Calculated properties

Li2Sr2AgAsTe2 (P63/mmc) was studied in r2SCAN+rVV10, where its rigidity modulus equals 26 GPa and its Young's modulus of elasticity equals 65 GPa. Within DD-r2SCANH with spin-orbit coupling, chalcopyrite-ordered In0.5Ga0.5As is found to have a theoretical E_gap of 0.66 eV. When In0.5Ga0.5As (alloy) is measured, the band gap is 0.8 eV (polycrystal, 100 K, direct, n = 5e16 to 2.5e18 cm-3, photoconductivity). thallium magnesium fluoride (P63/mmc) was studied in G0W0@r2SCAN, where its one-shot GW band gap equals 7.68 eV. Within r2SCAN, the (001) surface of HfWSi (Pnma) is found to have a WF of 4.35 eV. BiPd6Pa (P4/mmm) was studied in LDA, where its total magnetic moment per atom equals 0.00 Bohr magnetons per atom. Within r2SCAN, the (10-10) surface of MnRu3 (P63/mmc) is found to have a WF of 4.61 eV. CuPt2Si2 (P-3m1) was studied in r2SCAN, where its crystallographic density D_x equals 11.31 g/cm³, its E_hull (compound itself excluded from the hull) equals 58 meV per atom, its cohesive energy per atom equals 5.41 eV/atom and its DOS(E_F) equals 0.23 per eV per atom. SnMo6Se8 (R-3) was studied in r2SCAN, where its cell volume per atom equals 21.3 Å³/atom. Al7ZnAg8O16 (R-3m) was studied in r2SCAN, where its incompressibility equals 170 GPa. Within r2SCAN, CoHf2 (Fd-3m) is found to have a crystallographic density D_x of 12.91 g/cm³, a cohesive energy per atom of 6.01 eV/atom and a DOS(E_F) of 0.802 per eV per atom. Zn4Er3Si4 (Immm) was studied in r2SCAN, where its rigidity modulus equals 63 GPa and its Young's modulus of elasticity equals 156 GPa. GaCd2AgSe2S2 (31-3) (Cm) was studied in r2SCAN+rVV10, where its surface energy equals 0.43 J m⁻². The (101) surface of Cs2TiW2TeO12 (C2/m) was studied in r2SCAN, where its surface energy equals 0.71 J m⁻². Within r2SCAN+rVV10, Ba3K2F8 (P-3m1) is found to have a crystallographic density D_x of 4.03 g/cm³, an E_hull (compound itself excluded from the hull) of 44 meV per atom and a cohesive energy per atom of 4.99 eV/atom. Within r2SCAN, Nb2Ba2O5N (I4/mmm) is found to have a cell volume per atom of 13.8 Å³/atom. Within r2SCAN+rVV10, AuSr16Tl15Br32Cl16 (Cm) is found to have a total magnetic moment per atom of 0.00 Bohr magnetons per atom. Be8Ir16Si8H (Immm) (treated as non-magnetic) was studied in r2SCAN, where its theoretical E_gap equals 0.00 eV. VTa3P4 (P63/mmc) was studied in r2SCAN, where its incompressibility equals 182 GPa. Sn2CaAs2 (R-3m) was studied in r2SCAN, where its crystallographic density D_x equals 5.37 g/cm³, its E_hull (compound itself excluded from the hull) equals -46 meV per atom, its cohesive energy per atom equals 3.46 eV/atom and its DOS(E_F) equals 0.05 per eV per atom. Within r2SCANh, Sr2SnGe3P6O24 (P-1) is found to have an enthalpy of formation of -2.41 eV/atom. Within r2SCAN, Cu3TaPo3Se (R3m) is found to have a high-frequency dielectric constant ε_∞ (r2SCAN) of 9.07. Zr6U3C7N2 (P-31m) was studied in r2SCAN, where its total magnetic moment per atom equals 0.00 Bohr magnetons per atom. Within r2SCAN, Nd3NaSiS7 (P63) is found to have a crystallographic density D_x of 4.45 g/cm³ and an E_hull (compound itself excluded from the hull) of 9 meV per atom. Within r2SCAN, calcium peroxide (Pa-3) is found to have an electron DOS mass of 19.88 m_e, a hole DOS mass of 8.48 m_e, a closest approach in energy of the next band to the lowest conduction band in the vicinity of the CBM of 0.00 eV, a m*_e along the lightest axis of 4.66 m_e, a m*_e along the heaviest axis of 4.66 m_e and an absolute CBM offset between spin channels of 0.00 eV. Within r2SCAN+rVV10, TcAs2 (Im-3m) is found to have a crystallographic density D_x of 8.40 g/cm³, an E_hull (compound itself excluded from the hull) of 108 meV per atom, a cohesive energy per atom of 4.44 eV/atom and a DOS(E_F) of 0.46 per eV per atom. Within r2SCAN+U, V5Sr3O12 (Ia-3d) is found to have an enthalpy of formation of -2.81 eV/atom. Within r2SCAN, H8Si12C4O23F2 (P1) is found to have a rigidity modulus of 27 GPa and a Young's modulus of elasticity of 62 GPa. Within HSE06, Y5N3Te3 (Cmcm) is found to have a theoretical E_gap of 1.71 eV. Within r2SCAN, Al6Mg2B2C5 (11-20) (R-3c) is found to have an IP of 3.83 eV. V3Rb2O8 (P4bm) was studied in r2SCAN+U, where its theoretical E_gap equals 1.73 eV. Within HSE06, Ni2Mn2Th5N9 (Immm) is found to have a theoretical E_gap of 0.00 eV. Within r2SCAN, a neutral vacant oxygen site in NiZnBa2O5 (Amm2) is found to have a total magnetic moment difference (cell with one vacancy minus perfect cell) of 0.00 Bohr magnetons.